Calculations on La₂RuSn₄ [Amm2, no. 38] with DFT-r2SCAN yield an interband ε2 (0.5 eV) of 56, an interband ε2 (0.75 eV) of 30, an interband ε2 (1 eV) of 25, an interband ε2 (1.25 eV) of 20, an interband ε2 (1.5 eV) of 21 and an interband ε2 (2 eV) of 19.
Calculations on Pd14SnSb [P4/mmm] with DFT-r2SCAN yield an interband ε2 (3 eV) of 11 and an interband ε2 (5 eV) of 5.4.
Calculations on Ca₅Ga₅Sn [P6̄m2, no. 187] with DFT-r2SCAN yield an interband ε2 (0.5 eV) of 21, an interband ε2 (0.75 eV) of 31, an interband ε2 (1 eV) of 23, an interband ε2 (1.25 eV) of 33, an interband ε2 (1.5 eV) of 32 and an interband ε2 (2 eV) of 23.
With DFT-r2SCAN, we obtain for LaAuAsO [P4/nmm] an interband ε2 (0.5 eV) of 26, an interband ε2 (0.75 eV) of 21, an interband ε2 (1 eV) of 4.6, an interband ε2 (1.25 eV) of 1.8, an interband ε2 (1.5 eV) of 1.4 and an interband ε2 (2 eV) of 0.62.